With DFT (r2SCAN), we obtain for the (100) surface of Y2Ta3Ge4 (P21/c) a work function φ of 4.18 eV.
Calculations on hexagonal zinc zirconium oxide (Zn2Zr3O8) (P6_3mc, no. 186) with DFT (r2SCAN) yield a ρ of 5.42 g/cm3, a decomposition energy ΔEd (compound minus competing phases) of 169 meV/atom and a cohesive energy per atom of 6.21 eV atom⁻¹.
Calculations on delta′-SrSiO3 with DD-RSH-CAM yield a theoretical Eg (DD-RSH-CAM) of 8.76 eV.
Calculations on orthorhombic intermetallic YMg4Pd (Pmma, no. 51) with DFT (r2SCAN) yield a bulk modulus B of 53 GPa.